formula; symmetry; case; functional; remark; substitution energy E_sub [eV]
AuBaGe; P213; Cd_Au defect, sublattice concentration 1/8; PET-OMat-S (machine-learned potential); -; 0.8
Al2La3Mg; P-3m1; Zr_La defect (next to 4 Al and 4 Mg), sublattice concentration 1/18; OFR2; doubtful: it includes the strain energy of another functional's geometry; 0.4
SrAu2Ge2; Cmme; As substituting for Ge (4-fold site), 1 in 12; r²SCAN; doubtful; -0.1
InCa5; P4/mmm; Ag_In defect, sublattice concentration 1/4; PET-OMat-S (machine-learned potential); -; 0.4
NbFeO4; C2/m; N_O defect (site 2 of 4), sublattice concentration 1/24; PBEsol; not the ground state; 3.7
Ga2ZnPt2; P-3m1; Ag_Zn defect, sublattice concentration 1/6; PET-OMAD-S (machine-learned potential); -; 1.0
Zn5Mg3S8; P3m1; As_S defect (site 5 of 8), sublattice concentration 1/24; LDA; doubtful: it includes the strain energy of another functional's geometry; 3.8
rutile GeO2; P42/mnm; Be_Ge defect, sublattice concentration 1/8; PET-OMat-S+D3(BJ) (machine-learned potential); -; 2.9
TiZr3Hf4; Pmn21; Sc_Zr defect (site 1 of 2), sublattice concentration 1/12; r2SCAN-L; doubtful: it includes the strain energy of another functional's geometry; -0.1
CaY2HfAs4; P2/m; V substituting for Hf, 1 in 4; r²SCAN; -; 2.5
In4N2AsSb; Pmm2; Te_As defect, sublattice concentration 1/4; MACE-MPA-0 (machine-learned potential); -; 0.0
Au3K2CsSb2; R-3m; Ba_Cs defect, sublattice concentration 1/4; PBEsol; doubtful; -0.3
RhU2C2; I4/mmm; Si_C defect, sublattice concentration 1/10; LDA; doubtful; 1.9
BaPdCu5P2; P4/mmm; Se substituting for P, 1 in 8; r2SCAN-L; doubtful: it includes the strain energy of another functional's geometry; -0.2
WGe2; I4/mmm; As substituting for Ge, 1 in 18; r²SCAN; -; 0.3
SnGe2Se2Te; P3m1; Bi substituting for Ge (site 2 of 4), 1 in 12; r²SCAN; -; 0.4